Calculated properties

- patronite VS4 in C2/c: r2SCAN+rVV10 and PBEsol+U vibrational frequency with the highest IR intensity 367 cm^-1, integrated molar absorption coefficient of the strongest IR band 105 km/mol, infrared intensity sum 248 km/mol, highest polar LO phonon frequency 566 cm^-1
- neodymium monosilicate (Nd2SiO5) in P21/c: r2SCAN vibrational frequency with the highest IR intensity 917 cm^-1, integrated molar absorption coefficient of the strongest IR band 742 km/mol, infrared intensity sum 6330 km/mol, highest polar LO phonon frequency 1036 cm^-1